DFT results

PET-OMat-S (machine-learned potential) gives MgGeSnS₃ (P3m1) a mean atomic volume of 21 Å^3/atom. PBEsol predicts that Y₄Ga₂Al (R3̄m) has a formation enthalpy of -0.4 eV/atom. PBEsol0+SOC gives CsSbSTe (R3m) a calculated electronic band gap of 1.9 eV. r2SCAN gives HfSnO₄ (Cmmm) an a-axis length of 6.779 Å, a b lattice parameter of 6.831 Å, a lattice parameter c of 3.201 Å, a ρ of 8.091 g/cm³ and a mean NN distance of 2.070 Å.